Computed values

HfO2 (space group Pca21), complex of Al substituting for Hf and N substituting for O (Al_Hf–N_O), ground-state configuration in each charge state by HSE (remark: the supercell may bias an open shell's anisotropy; not checked against measurements) → Fermi level above EV at which the stable charge state changes between +3 and +1, for a hydrostatic volume change of -1.5% 2.034 eV, Fermi level above EV at which the stable charge state changes between +3 and +1, for a hydrostatic volume change of +1.5% 2.057 eV, Fermi level above EV at which the stable charge state changes between +3 and +1, with -2% biaxial strain in the (001) plane 1.960 eV, Fermi level above EV at which the stable charge state changes between +3 and +1, with +2% biaxial strain in the (001) plane 2.115 eV, defect level E(+3/+1) − Ev, uniaxially stressed along [100] to -1% strain 2.011 eV, defect level E(+3/+1) − Ev, uniaxially stressed along [100] to +1% strain 2.072 eV
alpha-quartz SiO2 (space group P3221), complex of F substituting for O and an interstitial H atom (F_O–H_i), ground-state configuration in each charge state by HSE (remark: the pair may not be bound; not checked against measurements) → Fermi level above EV at which the stable charge state changes between +2 and 0, for a hydrostatic volume change of -1.5% 2.935 eV, Fermi level above EV at which the stable charge state changes between +2 and 0, for a hydrostatic volume change of +1.5% 2.825 eV, Fermi level above EV at which the stable charge state changes between +2 and 0, with -2% biaxial strain in the (001) plane 3.022 eV, Fermi level above EV at which the stable charge state changes between +2 and 0, with +2% biaxial strain in the (001) plane 2.735 eV, thermodynamic transition level (+2/0) relative to the valence band maximum, uniaxial stress along [100] giving -1% strain, energetically preferred orientation 2.918 eV, thermodynamic transition level (+2/0) relative to the valence band maximum, uniaxial stress along [100] giving +1% strain, energetically preferred orientation 2.841 eV
3C-SiC (space group F-43m), interstitial N, in its lowest form at each charge by HSE (remark: the spin is unsure; not checked against measurements) → Fermi level above EV at which the stable charge state changes between +1 and 0, for a hydrostatic volume change of -1.5% 1.140 eV, Fermi level above EV at which the stable charge state changes between +1 and 0, for a hydrostatic volume change of +1.5% 1.096 eV, (+1/0) transition level above the valence band maximum under -2% biaxial (001) in-plane strain, for the lowest-energy orientation 1.011 eV, (+1/0) transition level above the valence band maximum under +2% biaxial (001) in-plane strain, for the lowest-energy orientation 1.058 eV, thermodynamic transition level (+1/0) relative to the valence band maximum, uniaxial stress along [110] giving -1% strain, energetically preferred orientation 1.040 eV, thermodynamic transition level (+1/0) relative to the valence band maximum, uniaxial stress along [110] giving +1% strain, energetically preferred orientation 1.097 eV
diamond cubic Si (space group Fd-3m), interstitial Sc, in its lowest form at each charge by HSE (remark: the spin is unsure) → Fermi level above EV at which the stable charge state changes between +2 and +1, for a hydrostatic volume change of -1.5% 0.529 eV, Fermi level above EV at which the stable charge state changes between +2 and +1, for a hydrostatic volume change of +1.5% 0.573 eV, (+2/+1) transition level above the valence band maximum under -2% biaxial (001) in-plane strain, for the lowest-energy orientation 0.391 eV, (+2/+1) transition level above the valence band maximum under +2% biaxial (001) in-plane strain, for the lowest-energy orientation 0.429 eV, thermodynamic transition level (+2/+1) relative to the valence band maximum, uniaxial stress along [110] giving -1% strain, energetically preferred orientation 0.465 eV, thermodynamic transition level (+2/+1) relative to the valence band maximum, uniaxial stress along [110] giving +1% strain, energetically preferred orientation 0.511 eV
theta-Al2O3, complex of N substituting for O and an Al-site vacancy (N_O–V_Al), ground-state configuration in each charge state by HSE (remark: the supercell may bias an open shell's anisotropy; not checked against measurements) → Fermi level above EV at which the stable charge state changes between +1 and 0, for a hydrostatic volume change of -1.5% 2.465 eV, Fermi level above EV at which the stable charge state changes between +1 and 0, for a hydrostatic volume change of +1.5% 2.435 eV, Fermi level above EV at which the stable charge state changes between +1 and 0, with -2% biaxial strain in the (001) plane 2.441 eV, Fermi level above EV at which the stable charge state changes between +1 and 0, with +2% biaxial strain in the (001) plane 2.449 eV, defect level E(+1/0) − Ev, uniaxially stressed along [100] to -1% strain 2.445 eV, defect level E(+1/0) − Ev, uniaxially stressed along [100] to +1% strain 2.453 eV
wurtzite AlN (space group P63mc), Ti on Al's site, in its lowest form at each charge by HSE (remark: not checked against measurements) → Fermi level above EV at which the stable charge state changes between 0 and -1, for a hydrostatic volume change of -1.5% 4.983 eV, Fermi level above EV at which the stable charge state changes between 0 and -1, for a hydrostatic volume change of +1.5% 4.883 eV, Fermi level above EV at which the stable charge state changes between 0 and -1, with -2% biaxial strain in the (001) plane 5.263 eV, Fermi level above EV at which the stable charge state changes between 0 and -1, with +2% biaxial strain in the (001) plane 4.595 eV, thermodynamic transition level (0/-1) relative to the valence band maximum, uniaxial stress along [100] giving -1% strain, energetically preferred orientation 5.009 eV, thermodynamic transition level (0/-1) relative to the valence band maximum, uniaxial stress along [100] giving +1% strain, energetically preferred orientation 4.879 eV